Computed values

According to r²SCAN, a neutral Ta-on-Mo antisite in a sheet of TaMoS4 (36-atom cell) has a height between the outermost atoms of 3.132 Å, a mean outward shift of the defect site's first shell of neighbours of 0.030 Å and a largest shift of a host atom of 0.090 Å.
According to GGA-PBEsol, neutral Se on the Te site in a sheet of InGaSeTe (calculated in a cell of 36 atoms) has a height between the outermost atoms of 5.245 Å, a mean outward shift of the defect site's first shell of neighbours of -0.029 Å and a largest shift of a host atom of 0.045 Å.
At the GGA-PBEsol level, the neutral Se vacancy (site 3 of 3) in a sheet of Ga<sub>6</sub>TeSe<sub>5</sub> (calculated in a cell of 36 atoms) shows a height between the outermost atoms of 5.071 Å, a mean outward shift of the defect site's first shell of neighbours of -0.278 Å and a largest shift of a host atom of 0.331 Å.
At the r²SCAN level, the neutral I vacancy in a sheet of YCI (calculated in a cell of 24 atoms) shows a height between the outermost atoms of 6.993 Å, a mean outward shift of the defect site's first shell of neighbours of 0.125 Å and a largest shift of a host atom of 0.131 Å.
According to GGA-PBEsol, Mo-site Ta in a sheet of SnMoS<sub>4</sub> (dopant: Ta, 16.7%) has a height between the outermost atoms of 3.179 Å, a mean distance from the doped site to its 6 nearest neighbours of 2.465 Å and a change in area per atom of 0.734 %.
At the GGA-PBEsol level, Sb substituting for Se in a sheet of HfSeTe (8.33% Sb) shows a height between the outermost atoms of 3.716 Å, a mean distance from the doped site to its 3 nearest neighbours of 2.816 Å and a change in area per atom of 0.126 %.
At the r²SCAN level, Sb-site Pb (site 2 of 2) in a sheet of GeSb<sub>2</sub>Te<sub>4</sub> (dopant: Pb, 25%) shows a height between the outermost atoms of 11.29 Å, a mean distance from the doped site to its 6 nearest neighbours of 3.220 Å and a change in area per atom of -0.096 %.
At the GGA-PBEsol level, Ge-site Ga in a sheet of GeTe (dopant: Ga, 25%) shows a height between the outermost atoms of 3.184 Å, a mean distance from the doped site to its 5 nearest neighbours of 2.908 Å and a change in area per atom of -3.299 %.
According to DFT-LDA, the neutral Bi vacancy (site 2 of 3) in a sheet of Bi<sub>3</sub>SbSe<sub>6</sub> (calculated in a cell of 20 atoms) has a height between the outermost atoms of 6.916 Å, a mean outward shift of the defect site's first shell of neighbours of -0.052 Å and a largest shift of a host atom of 0.288 Å.
According to GGA-PBEsol, P-site Se in a sheet of Zn<sub>2</sub>PBr (dopant: Se, 25%) has a height between the outermost atoms of 3.632 Å, a mean distance from the doped site to its 4 nearest neighbours of 2.456 Å and a change in area per atom of 3.386 %.
According to rev-vdW-DF2, a sheet of LiNH2O3 (P21/c) (2 layers) has a height between the outermost atoms of 13.03 Å and a mean spacing of the layers of 7.153 Å.
According to DFT-LDA, the neutral Zn vacancy in a sheet of ZnIn<sub>2</sub>S<sub>4</sub> (calculated in a cell of 28 atoms) has a height between the outermost atoms of 9.334 Å, a mean outward shift of the defect site's first shell of neighbours of 0.055 Å and a largest shift of a host atom of 0.103 Å.
According to GGA-PBE, the neutral Sb vacancy (next to 2 Se and 4 Te) in a sheet of BiSbSeTe<sub>2</sub> (calculated in a cell of 20 atoms) has a height between the outermost atoms of 7.479 Å, a mean outward shift of the defect site's first shell of neighbours of -0.037 Å and a largest shift of a host atom of 1.287 Å.
At the GGA-PBE level, the neutral W vacancy (site 1 of 2) in a sheet of W<sub>2</sub>MoS<sub>6</sub> (calculated in a cell of 27 atoms) shows a height between the outermost atoms of 3.151 Å, a mean outward shift of the defect site's first shell of neighbours of 0.018 Å and a largest shift of a host atom of 0.084 Å.
According to r²SCAN, the neutral Se vacancy in a sheet of InGaSSe (calculated in a cell of 36 atoms) has a height between the outermost atoms of 5.199 Å, a mean outward shift of the defect site's first shell of neighbours of -0.234 Å and a largest shift of a host atom of 0.279 Å.
According to GGA-PBEsol, neutral Se on the Sb site (next to 3 Se) in a sheet of BiSb<sub>3</sub>Se<sub>3</sub>Te<sub>3</sub> (calculated in a cell of 20 atoms) has a height between the outermost atoms of 7.527 Å, a mean outward shift of the defect site's first shell of neighbours of 0.148 Å and a largest shift of a host atom of 0.803 Å.
According to GGA-PBEsol, P substituting for Se in a sheet of MoSe2 (4.17% P) has a height between the outermost atoms of 3.385 Å, a mean distance from the doped site to its 3 nearest neighbours of 2.406 Å and a change in area per atom of -0.155 %.
At the GGA-PBE level, the neutral Ta vacancy in a sheet of TaMoSe<sub>4</sub> (calculated in a cell of 36 atoms) shows a height between the outermost atoms of 3.477 Å, a mean outward shift of the defect site's first shell of neighbours of -0.259 Å and a largest shift of a host atom of 0.465 Å.
According to r²SCAN, Li substituting for C in a sheet of C (1.39% Li) has a height between the outermost atoms of 1.788 Å, a mean distance from the doped site to its 3 nearest neighbours of 2.074 Å and a change in area per atom of 0.184 %.
According to GGA-PBEsol, Ga substituting for W in a sheet of WMoS4 (16.7% Ga) has a height between the outermost atoms of 3.138 Å, a mean distance from the doped site to its 6 nearest neighbours of 2.465 Å and a change in area per atom of 1.845 %.
At the GGA-PBEsol level, As substituting for Se in a sheet of WSeS (14.3% As) shows a height between the outermost atoms of 3.339 Å, a mean distance from the doped site to its 3 nearest neighbours of 2.555 Å and a change in area per atom of 0.236 %.
At the r2SCAN+rVV10 level, a two-dimensional crystal of beta-H<sub>2</sub>NiO<sub>2</sub> (number of layers: 2) shows a height between the outermost atoms of 8.422 Å and a mean spacing of the layers of 4.473 Å.
At the DFT-LDA level, a (001) slab of Ba<sub>2</sub>SnO<sub>4</sub> (with a thickness of about 13 Å) (remark: doubtful) shows a height between the outermost atoms of 10.62 Å.
According to r²SCAN, a neutral Hf vacancy in a sheet of HfZrSe4 (24-atom cell) has a height between the outermost atoms of 3.690 Å, a mean outward shift of the defect site's first shell of neighbours of -0.126 Å and a largest shift of a host atom of 0.774 Å.